We ran LDA on the Au3 In1 Sn3(0001) surface (#148) (t<sub>film</sub> = 11.9 Å) and found that its density of states within about 0.2 eV of the Fermi level is 0.435 states/eV per atom.

We ran HSE12s on the Hf1 In4 Pd5(101) surface (#123) (t<sub>film</sub> = 9.7 Å) (remark: doubtful: it includes the strain energy of another functional's geometry) and found that its surface energy is 1.42 J/m².

We ran vdW-DF-C09 on the Al1 Ca1 Cu2(11-20) surface (#166) (t<sub>film</sub> = 12.6 Å) and found that its work function is 3.71 eV.

When a neutral Ag-on-Cu antisite in Ag1 Au1 Cu2 (#47) (32-atom supercell) is calculated with optPBE-vdW, the density of states within about 0.4 eV of the Fermi level is 0.270 states/eV per atom.

We ran r²SCAN on the Ba2 N3 Ta1(001) surface (#15) (t<sub>film</sub> = 13.2 Å) and found that its surface energy is 0.74 J/m².

When tetragonal perovskite cesium strontium chloride is calculated with HSE06, the bulk modulus is 21 GPa.

We ran LDA on the Ag2 Sr1 Te2(10-11) surface (#164) (t<sub>film</sub> = 10.6 Å) and found that its electron affinity is 3.30 eV.

When the (110) surface of Mg4RhNi (P4/mmm) (11.0 Å film) is calculated with HSEsol, the density of states within about 0.2 eV of the Fermi level is 0.341 states/eV per atom.

When the (100) surface of Sr2HgAsSb (Cmc21) (4.6 Å film) is calculated with sX-LDA, the calculated smallest direct gap is 0.409 eV.

We ran HSE06 on a neutral Sc vacancy defect (4-fold site) in La3 O9 Sc2 Y1 (#8) (45-atom supercell) and found that its calculated widest gap near the Fermi level is 2.605 eV, its calculated gap between filled and empty levels is 2.465 eV, its net spin moment of the cell is 1 μB and its largest spin moment on one atom is 0.576 μB.

When Cd1 Hg2 S2 Se1 (#5) is calculated with mBEEF, the calculated widest gap near the Fermi level is 1.396 eV and the calculated gap between filled and empty levels is 1.396 eV.

We ran r²SCAN+rVV10 on Au substituting for Ir (next to 6 Ir, 2 Ru and 5 Si) in RuIr3Si2 (Pmc21) (1 in 12) and found that its density of states within about 0.4 eV of the Fermi level is 0.465 states/eV per atom.

When Ge1 Si11 (#157) is calculated with HSE06, the calculated widest gap near the Fermi level is 0.963 eV and the calculated gap between filled and empty levels is 0.963 eV.

We ran PET-OMat-S (machine-learned potential) on a free-standing 2D crystal of Mo2 S1 Se1 Te2 and found that its energy of mixing from Mo2SeS3 and Mo2Te3Se as such sheets is 1.674 meV/atom.

We ran r²SCAN+D3(BJ) on Cd2 Mg2 S3 Te1 (#156) and found that its formation energy is -1.13 eV per atom.

When the Al7 Ni1 Ti4(001) surface (#71) (t<sub>film</sub> = 6.0 Å) is calculated with r²SCAN, the density of states within about 0.2 eV of the Fermi level is 0.882 states/eV per atom.